First-principles data

According to BEEF-vdW, trigonal ordered Ta₀.₇₅Nb₀.₂₅Se₂ (space group P-3m1) has a V/N of 24 A^3/atom.

According to DFT (PBEsol), ScCu2Ga3 (space group P6/mmm) has a V/N of 15 A^3/atom.

According to r2SCAN meta-GGA, LaY5Sn3N2 (space group Imm2) has a V/N of 26 A^3/atom.

According to r2SCAN meta-GGA, tetragonal AgAuY₆Zn₄ (space group I4/mmm) has a V/N of 23 A^3/atom.

According to r2SCAN+D3(BJ)-ATM, orthorhombic ordered K₀.₆Na₀.₄I (space group Immm) has a V/N of 39 A^3/atom.

At the r2SCAN meta-GGA level, tetragonal Ni₄Rh (space group I4/m) shows a V/N of 11 A^3/atom.

According to EAM (force field), tetragonal Ag₄AlAu₅ (space group P4/mmm) (remark: doubtful: it relaxed to a cell whose proportions differ from the given one's by over 8%) has a V/N of 17 A^3/atom.

According to MACE-MPA-0 (machine-learned potential), CaIrGaAl (space group R3m) has a V/N of 21 A^3/atom.

According to r2SCAN meta-GGA, tetragonal Ag₃BaY₂ (space group P4/mmm) has a V/N of 27 A^3/atom.

According to PET-OMat-S (machine-learned potential), Ba4Ag3Al (space group Pmm2) has a V/N of 37 A^3/atom.

At the rev-vdW-DF2 level, monoclinic BiS₂Sb₃Se₂Te₂ (space group Cm) shows a V/N of 29 A^3/atom.

According to DFT (PBEsol), tetragonal C₃Ta₂W (space group I4/mmm) has a V/N of 11 A^3/atom.

According to Stillinger-Weber (force field), Cd2ZnHg5S2Te6 (space group Cm) has a V/N of 31 A^3/atom.

According to r2SCAN+rVV10, rhombohedral scandium(III) sulfide (space group R-3c) has a V/N of 21 A^3/atom.

At the PET-OMat-S (machine-learned potential) level, orthorhombic Al₃Ge₂La₂LuNi (space group Amm2) shows a V/N of 21 A^3/atom.

At the DFT (PBEsol) level, hexagonal AgAlMg₃PdY₃ (space group P-6) shows a V/N of 22 A^3/atom.

At the HSE06 hybrid DFT level, In3GaP4 (space group I-42m) shows a V/N of 24 A^3/atom.

According to SevenNet-0 (machine-learned potential), monoclinic Pd₂Ti (space group C2/m) has a V/N of 16 A^3/atom.

At the BLYP level, orthorhombic AgHfScSe₄ (space group Imma) shows a V/N of 27 A^3/atom.

According to MACE-MPA-0 (machine-learned potential), rhombohedral Ca₂Ga₂LaZn₂ (space group R-3m) has a V/N of 26 A^3/atom.

According to PET-OMAD-S (machine-learned potential), monoclinic CdHg₆S₄Se₂Te₂Zn (space group Cm) has a V/N of 27 A^3/atom.

At the PET-OMat-S (machine-learned potential) level, monoclinic ordered Pt₃Si₀.₇₅Ge₀.₂₅ (space group Cm) shows a V/N of 15 A^3/atom.

According to r2SCAN+rVV10, orthorhombic ordered Cd₀.₅Zn₀.₅O (space group Pna2₁) has a V/N of 14 A^3/atom.

According to vdW-DF-cx, cubic PdTa₃ (space group Pm-3n) has a V/N of 17 A^3/atom.

According to r2SCAN+rVV10, tetragonal HfTe (space group P4/nmm) has a V/N of 25 A^3/atom.

At the DFT (PBEsol) level, triclinic As₂BiCd₂O₁₀Sb (space group P1) shows a V/N of 14 A^3/atom.

According to mBEEF, orthorhombic C₂TaZr (space group Pmmn) has a V/N of 12 A^3/atom.

At the MACE-MPA-0 (machine-learned potential) level, HfZrBi (space group I4mm) shows a V/N of 23 A^3/atom.

At the r2SCAN meta-GGA level, tetragonal NTaW (space group P4/nmm) shows a V/N of 12 A^3/atom.

At the HSE06 hybrid DFT level, orthorhombic AuPd₂Ta (space group Fmmm) shows a V/N of 16 A^3/atom.

According to MACE-MPA-0 (machine-learned potential), tetragonal Ag₆Co₂Ti₅Zr₃ (space group I4mm) has a V/N of 17 A^3/atom.

According to DFT (PBEsol), cubic ordered SrTe₀.₇₅S₀.₂₅ (space group Pm-3m) has a V/N of 34 A^3/atom.